First-principles data

When RuAuBi2O6 (R3) is calculated with AM05, the density of states within about 0.2 eV of the Fermi level is 0.504 states/eV per atom and the largest spin moment on one atom is 0.000 μB.
When B33 NiTi (Cmcm) (under biaxial strain of -1.5% in the (001) plane) is calculated with DFT (r2SCAN), the density of states within about 0.2 eV of the Fermi level is 0.495 states/eV per atom, the mean Fermi velocity is 2.531 10⁵ m/s, the energy relative to the unstrained cell is 3.572 meV/atom and the mean in-plane stress, positive in tension is -3.113 GPa.
We ran DFT (LDA) on HfAgZn (P-6m2) and found that its density of states within about 0.2 eV of the Fermi level is 0.500 states/eV per atom and its mean Fermi velocity is 5.103 10⁵ m/s.
When TiAl3-type Pd3In (I4/mmm) (at 7.5 GPa) is calculated with hybrid DFT (HSE06), the density of states within about 0.2 eV of the Fermi level is 0.267 states/eV per atom and the mean Fermi velocity is 9.541 10⁵ m/s.